PBEsol ΔSCF on r2SCAN geometries run on alpha-quartz SiO2 in P3221, interstitial K, charge +1, atom: O with 2 Si at 1.64 Å and 1 K at 2.58 Å, 2.6 Å from the defect (remark: such values missed their lab check) finished: O 1s core-level shift relative to the perfect crystal = 1.09 eV
r2SCAN ΔSCF run on low-density a-InGaZnO4 (ρ = 5.24 g/cm³), O atom (of a hydroxyl; neighbours Zn at 1.96 Å (which has 4 O), In at 2.13 Å (5 O); H at 0.966 Å; 0.97 Å from the defect) at interstitial H (charge +1; as a hydroxyl; nearest metals Zn at 2.5 Å, In at 2.7 Å, Ga at 3.2 Å, Ga at 3.4 Å and Zn at 3.5 Å) (remark: a learned potential made the glass; without the cell's charged background, about 0.2 eV higher per unit of positive charge) finished: O 1s core-level shift (CLS) from the mean O binding energy in the pristine film = 1.56 eV
PBEsol ΔSCF on r2SCAN geometries run on sapphire (Al2O3), substitutional palladium impurity at the aluminum site (Pd_Al), charge +1, atom: O with 3 Al at 1.86 to 1.98 Å and 1 Pd at 1.98 Å, 2.0 Å from the defect (remark: such values missed their lab check) finished: O 1s core-level shift relative to the perfect crystal = 0.48 eV
HSE06 ΔSCF on r2SCAN geometries run on monoclinic HfO2, substitutional tin impurity at the hafnium site (Sn_Hf), charge 0, atom: O with 3 Hf at 2.11 to 2.20 Å and 1 Sn at 2.39 Å, 2.4 Å from the defect (remark: such values missed their lab check) finished: O 1s binding energy shift with respect to the corresponding site in the pristine bulk = -0.30 eV, O 1s XPS chemical shift vs. the mean of all oxygen sites in the defect-free crystal = -0.04 eV
r2SCAN ΔSCF on r2SCAN+rVV10 geometries run on clean CoSi2(111) with the surface stacking sequence Si/Co/Si, O atom (bonded to C, and to Si of the surface) of intact adsorbed COS, adsorbate coverage of 0.91 per nm² (remark: not checked against measurements; at best metastable, as a reacted form is lower) finished: O 1s XPS chemical shift referenced to O bonded to C in the free COS molecule after addition of the adsorbate-free surface's work function = -3.55 eV, initial-state contribution to the O 1s core-level shift relative to O bonded to C in gas-phase COS, with the work function of the adsorbate-free surface added = -0.04 eV, O 1s BE shift due to final-state effects, referenced to O bound to C in COS vapor (WF of the adsorbate-free surface added to the BE) = -3.51 eV
HSE06 ΔSCF on r2SCAN+rVV10 geometries run on NH2/NH-terminated a-Si3N4 (4.3 NH2 nm⁻², 4.3 NH nm⁻²), O atom (bonded to O, and to Si of the surface) of intact adsorbed O3, adsorbate coverage of 0.86 per nm² (remark: not checked against measurements; one small patch, and a learned potential made the glass; the surface is metastable, as it has a lower form; at best metastable, as a reacted form is lower; less sure, as electrons probably drifted into a level that the hole pulls down) finished: O 1s XPS chemical shift referenced to the O-bonded O atom of gas-phase O3 = -5.12 eV
PBEsol ΔSCF on HSE06 geometries run on a-SiO2/a-InGaZnO4 stack, O atom (bonded to 2 Ga at 1.84 to 1.85 Å and 1 In at 2.37 Å; 1.9 Å from the defect's centre; 3.8 Å into the amorphous InGaZnO4 from the interface) at a Ga vacancy with added H (charge 0; 2.8 Å into the amorphous InGaZnO4 from the interface) in a stack (remark: atoms' shifts narrowly missed their lab check; one small model of the interface; includes a wider rearrangement of the stack) finished: ΔBE(O 1s) vs. the interior mean of defect-free amorphous InGaZnO4 = -0.03 eV, initial-state term of the O 1s XPS chemical shift, measured from the mean peak position within the amorphous InGaZnO4 layer of the model without the defect = -0.23 eV, final-state contribution to the O 1s core-level shift relative to the mean line inside defect-free amorphous InGaZnO4 = 0.20 eV
LAK ΔSCF on r2SCAN geometries run on amorphous In-Ga-Zn oxide (In:Ga:Zn = 5:1:6), O atom (neighbours Zn at 2.05 Å (which has 4 O), In at 2.08 Å (5 O), In at 2.17 Å (6 O), In at 2.18 Å (6 O)), defect-free, quenched sample 1 (remark: not checked against measurements; a learned potential made the glass) finished: O 1s core-level shift (CLS) from the mean O binding energy in the pristine film = 0.01 eV
r2SCAN ΔSCF run on amorphous In-Ga-Zn oxide (In:Ga:Zn = 10:1:1), O atom (neighbours Ga at 1.88 Å (which has 4 O), In at 2.05 Å (5 O), Zn at 2.18 Å (5 O), In at 2.22 Å (6 O)), defect-free, quenched sample 4 (remark: not checked against measurements; a learned potential made the glass) finished: O 1s core-level shift (CLS) from the mean O binding energy in the pristine film = 0.16 eV
RPBE ΔSCF on r2SCAN+rVV10 geometries run on TiN(111), with a full layer of O in the places of the next N, and H on one O in three, O atom (bonded to 2 O, and to Ti of the surface) of intact adsorbed O3, coverage 1.08 per nm² (remark: not checked against measurements; an idealized termination; at best metastable, as a reacted form is lower; a bond of the surface opens) finished: core-level O 1s binding-energy shift (relative to O bonded to 2 O in gaseous O3, after adding the adsorbate-free surface's work function) = -9.73 eV
HSE06 ΔSCF run on La-incorporated HfO2/SiO2 on Si(001), O atom (bonded to 2 Si at 1.59 to 1.60 Å with an angle of 147°; 3.1 Å into the amorphous SiO2 from the Si/SiO2 interface at the channel's lower face) in a stack (remark: atoms' shifts narrowly missed their lab check; one small model of the interface) finished: O 1s CLS (ref. mean BE inside a-SiO2 on the upper channel surface) = -0.19 eV
r2SCAN ΔSCF on r2SCAN+rVV10 geometries run on (111) face of silicon in which each topmost atom carries one OH, O atom (in ClMoO2; bonded to Mo; accepting an H bond from O; one of 2 alike) of the adsorbed product of the step O-H* + MoO2Cl2 → O-MoO2Cl* + HCl, adsorbate coverage of 0.87 per nm² (remark: not checked against measurements; an idealized termination; the product may have lower forms; less sure, as electrons probably drifted into a level that the hole pulls down) finished: O 1s CLS vs. Mo-bonded O in gas-phase MoO2Cl2 = -3.01 eV, O 1s BE shift due to final-state effects, referenced to O bound to Mo in MoO2Cl2 vapor = -2.24 eV
LAK ΔSCF on r2SCAN geometries run on a-In-Zn-O (cation ratio In:Zn = 1:3), O atom (neighbours Zn at 1.88 Å (which has 3 O), Zn at 1.95 Å (4 O), Zn at 1.99 Å (4 O), Zn at 2.00 Å (4 O); 3.8 Å from the defect) at an O vacancy holding one H (charge -1; as H on metal; the missing O was bonded to 3 In and 1 Zn; nearest metals In at 1.7 Å, Zn at 2.0 Å, Zn at 2.2 Å, Zn at 2.7 Å and Zn at 3.0 Å) (remark: not checked against measurements; a learned potential made the glass; it may ionize in a larger cell; metals trap two of the electrons, and in HSE06 such forms are almost never as stable as charge +1; without the cell's charged background, about 0.2 eV higher per unit of positive charge) finished: O 1s core-level shift (CLS) from the mean O binding energy in the pristine film = 0.74 eV
LAK ΔSCF on r2SCAN geometries run on amorphous InGaZnO_x (In/Ga/Zn molar ratio 2/1/1), O atom (neighbours Ga at 1.86 Å (which has 4 O), In at 2.18 Å (4 O), In at 2.19 Å (5 O), Zn at 2.22 Å (4 O); 2.68 Å from the defect) at an O vacancy holding one H (charge +1; as H on metal; the missing O was bonded to 2 Ga and 1 Zn; nearest metals Ga at 1.8 Å, Zn at 1.9 Å, Ga at 2.6 Å, Ga at 2.7 Å and Ga at 3.7 Å) (remark: not checked against measurements; a learned potential made the glass; without the cell's charged background, about 0.2 eV higher per unit of positive charge) finished: O 1s core-level shift (CLS) from the mean O binding energy in the pristine film = 0.73 eV
LAK ΔSCF on r2SCAN geometries run on a-In-Zn-O (cation ratio In:Zn = 5:1), hydroxyl's O at interstitial H (charge -1; with two electrons trapped on metals) (remark: a learned potential made the glass; without the cell's charged background, about 0.2 eV higher per unit of positive charge; most sites may ionize in a larger cell; most sites include a lasting rearrangement of the glass; most sites are probably less stable than at charge +1) finished: average O 1s binding energy shift of 8 sites with respect to the O average in the defect-free film = 1.26 eV, Eb(O 1s, lowest of 8 sites) − Eb(O 1s, defect-free film mean) = 0.54 eV, highest of 8 site-resolved oxygen 1s binding-energy shifts, with the oxygen mean in the defect-free film taken as zero = 1.65 eV
r2SCAN ΔSCF on HSE06 geometries run on Al2O3/GaN(0001) interface, O atom (bonded to 3 Al at 1.77 to 2.08 Å; 3.0 Å from the defect's centre; 3.4 Å into the amorphous Al2O3 from the interface at the Ga face (0001) of GaN) at an O vacancy (charge +2; 0.8 Å into the amorphous Al2O3 from the interface at the Ga face (0001) of GaN) in a stack (remark: atoms' shifts narrowly missed their lab check; one small model of the interface; the glass has partly ordered; includes a wider rearrangement of the stack) finished: ΔBE (O 1s, same atom, with defect minus without) = 0.95 eV
r2SCAN ΔSCF on r2SCAN+rVV10 geometries run on monoclinic ZrO2(-111) hydroxylated to 4.5 bridged OH groups/nm², O atom (in C4H10O3P; bonded to P; accepting an H bond from O) of reacted BuPO3H2 (split into C4H10O3P (on Zr) and H (on O)), adsorbate coverage of 0.75 per nm² (remark: not checked against measurements; other products may be lower) finished: core-level O 1s binding-energy shift (relative to O bonded to P in gaseous BuPO3H2) = -1.07 eV, initial-state part of the O 1s shift (relative to O bonded to P in gaseous BuPO3H2) = 0.30 eV, final-state (screening) part of the O 1s shift (relative to O bonded to P in gaseous BuPO3H2) = -1.37 eV
HSE06 ΔSCF run on a-Al2O3/a-SiO2 stack, O atom (bonded to 1 H at 0.98 Å and 2 Al at 1.76 to 1.92 Å; bonded to the added H; 5.6 Å into the amorphous Al2O3 from the interface) at interstitial H (charge +1; 5.1 Å into the amorphous Al2O3 from the interface) in a stack (remark: atoms' shifts narrowly missed their lab check; one small model of the interface; includes a wider rearrangement of the stack) finished: ΔBE (O 1s, same atom, with defect minus without) = 2.47 eV
r2SCAN ΔSCF on HSE06 geometries run on amorphous Y2O3 on amorphous SiO2, O atom (bonded to 1 Si at 1.61 Å and 3 Y at 2.33 to 2.79 Å; at the interface) in a stack (remark: atoms' shifts narrowly missed their lab check; one small model of the interface) finished: O 1s core-level shift with respect to the mean binding energy in the a-Y2O3 interior = 2.25 eV
PBEsol ΔSCF on r2SCAN geometries run on amorphous HfO2 layer between (001)-oriented TiN electrodes with an additional 5.2 oxygen atoms per square nanometre, O atom (bonded to 1 Ti at 1.96 Å and 2 Hf at 2.09 to 2.24 Å; 2.3 Å from the defect's centre; 2.1 Å into the amorphous HfO2 from the electrode's outer plane) at an O vacancy (2.1 Å into the amorphous HfO2 from the electrode's outer plane) in a stack (remark: atoms' shifts narrowly missed their lab check; one small model of the interface; the stack has a lower, rebuilt form) finished: ΔBE (O 1s, same atom, with defect minus without) = 0.34 eV, ΔEB^initial(O 1s) vs. the same atom without the defect = 0.23 eV, ΔEB^final(O 1s), screening term only, vs. the same atom without the defect = 0.11 eV
HSE06 ΔSCF on r2SCAN geometries run on HfSiO4 in I41/amd, Sn on Hf's site, charge -2, atom: O with 1 Si at 1.60 Å, 1 Hf at 2.10 Å and 1 Sn at 2.31 Å, 2.3 Å from the defect (remark: such values missed their lab check) finished: O 1s core-level shift relative to the perfect crystal = -1.37 eV
r2SCAN ΔSCF on HSE06 geometries run on In-terminated InAs(001) capped with Al2O3, O atom (bonded to 3 Al at 1.76 to 2.08 Å; 5.2 Å into the amorphous Al2O3 from the interface) in a stack (remark: atoms' shifts narrowly missed their lab check; one small model of the interface) finished: O 1s core-level shift with respect to the mean binding energy in the a-Al2O3 interior = -0.82 eV
HSE06 ΔSCF on r2SCAN geometries run on amorphous InGaZnO_x (In/Ga/Zn molar ratio 4/2/3), O atom (neighbours Zn at 1.90 Å (which has 4 O), Zn at 1.95 Å (4 O), In at 2.20 Å (5 O), In at 2.32 Å (6 O); 2.52 Å from the defect) at an O vacancy holding one H (charge -1; as H on metal; the missing O was bonded to 1 In, 1 Ga and 2 Zn; nearest metals In at 1.4 Å, In at 2.1 Å, In at 2.1 Å, Zn at 3.0 Å and Ga at 3.4 Å) (remark: not checked against measurements; a learned potential made the glass; metals trap two of the electrons, and in HSE06 such forms are almost never as stable as charge +1; without the cell's charged background, about 0.2 eV higher per unit of positive charge) finished: O 1s core-level shift (CLS) from the mean O binding energy in the pristine film = -0.69 eV
RPBE ΔSCF on r2SCAN+rVV10 geometries run on bare W(110), O atom (bonded to Mo, and to 2 W of the surface) of intact adsorbed MoO2Cl2, coverage 0.88 per nm² (remark: not checked against measurements; partly dissociated, with a bond stretched by over 18%; at best metastable, as a reacted form is lower) finished: O 1s XPS chemical shift referenced to O bonded to Mo in the free MoO2Cl2 molecule after addition of the adsorbate-free surface's work function = -3.26 eV